{"formula": "Co3Cu", "sg": "P6_3/mmc", "xc": "SCAN+rVV10", "enthalpy of formation [eV/atom]": 0.04}
{"formula": "MnCo2InN", "sg": "P4/mmm", "case": "+0.8% uniaxial strain along [001]", "xc": "PBEsol", "cell volume per atom [Å3/atom]": 11.2}
{"formula": "SiTe", "sg": "Imma", "case": "on the lattice of SiSe", "xc": "r2SCAN+rVV10", "electronic density of states near the Fermi level (within about 0.2 eV) [states/eV per atom]": 0.188, "average v_F [10⁵ m/s]": 4.343}
{"formula": "NaSr2Fe2N3", "sg": "Cc", "xc": "r²SCAN", "effective mass of electrons [m_e]": 1.41}
{"formula": "Hg7S2Se2Te3", "sg": "R3m", "xc": "PET-OMat-S+D3(BJ) (machine-learned potential)", "G_H [GPa]": 12.52, "Young's modulus E in the Hill approximation [GPa]": 34.31, "second-order elastic constant C11 [GPa]": 64.82, "second-order elastic constant C12 [GPa]": 33.32, "second-order elastic constant C13 [GPa]": 32.17, "second-order elastic constant C33 [GPa]": 72.65}
{"formula": "ScNiCr2O6", "sg": "R3", "case": "uniaxial [11-20] strain of -1.2%", "xc": "PBEsol", "net magnetization [μB per atom]": 0.30}
{"formula": "Pb4ZnSe2Te3", "sg": "I4mm", "xc": "PET-OMat-S (machine-learned potential)", "remark": "without LO-TO splitting", "maximum zone-center phonon frequency (no LO-TO splitting) [cm⁻¹]": 159}
{"formula": "WRu3IrSi5", "sg": "P4mm", "xc": "r²SCAN", "ρ_calc [g/cc]": 10.59, "average nearest-neighbor distance ⟨d_NN⟩ [Å]": 2.520, "unit-cell parameter a [Å]": 2.944, "cell parameter along the c axis [Å]": 14.82, "Ir-site bond length averaged over the 14 nearest neighbours [Å]": 2.738}